DFT results

Compound & Method & Remark & Result & experiment \\
\hline
monoclinic ScAl$_{3}$N$_{4}$ (010) [wurtzite (11-20)] contacted by hexagonal V$_{2}$AlC (0001) & r2SCAN+rVV10 with HSE06 band edges & this method failed a lab check: a barrier's change between two metals on one substrate & electron barrier 1.37 eV; hole barrier 3.67 eV & - \\
Be4B on H-terminated diamond(001) & r2SCAN with HSE06 band edges & this method failed its lab check & electron barrier 4.90 eV; hole barrier 0.40 eV & - \\
a-Zn$_{0.8}$Ti$_{0.2}$O$_{1.2}$ deposited on GaN & r2SCAN with hybrid band edges & a learned potential made the glass; this method failed a lab check: barrier for electrons & electron barrier 0.204 eV & - \\
Zr5Si3 on diamond(111) & r2SCAN with HSE06 band edges & this method failed its lab check & electron barrier 3.94 eV; hole barrier 1.36 eV & - \\
monoclinic In$_{2}$Ge$_{2}$O$_{7}$ (111) contacted by tetragonal HfH$_{2}$ (101) & r2SCAN+rVV10 with HSE06 band edges & this method failed a lab check: a barrier's change between two metals on one substrate & electron barrier 0.06 eV; hole barrier 3.81 eV & - \\
monolayer InSe contacted by PdBi$_{2}$ & r2SCAN+rVV10 with HSE06 band edges & this method failed a lab check: a barrier's change between two contacts, against spectra & electron barrier 0.099 eV; hole barrier 2.313 eV & - \\
ZnSe (001) contacted by Pd & r2SCAN with HSE06 band edges & this method failed a lab check: a barrier's change between two contacts on one III–V crystal; this method failed a lab check: a barrier's change between two nitrides or other such compounds on Si or Ge & electron barrier 1.20 eV; hole barrier 1.09 eV & Pd on ZnSe: Schottky barrier for electrons 1.3 eV (film, MBE layer, MSM photodetector contact) \\
hexagonal ZnS (10$\bar{1}$0) [4H polytype] contacted by tetragonal NbGa$_{3}$ (101) & r2SCAN+rVV10 with HSE06 band edges & this method failed a lab check: a barrier's change between two metals on one substrate & electron barrier 1.77 eV; hole barrier 1.67 eV & - \\